According to DFT-r2SCAN, the BiOF (100) surface (Pbcm) has a surface energy per unit area of 0.22 J m-2.
At the DFT-r2SCAN level, the BaSrRuNbO6 (10-11) surface (P6_3/mmc) shows a surface energy per unit area of 1.50 J m-2.